[r²SCAN] noncentrosymmetric orthorhombic Pca2₁ polymorph of HfO2, (111) film at -1% biaxial strain, uniform polarization reversal with oxygen crossing the cation planes, through Pbcm (remark: not checked against measurements): activation barrier for ferroelectric switching = 176.3 meV per formula unit, spontaneous polarization P_s (half the switched charge along c) = 68.2 μC/cm2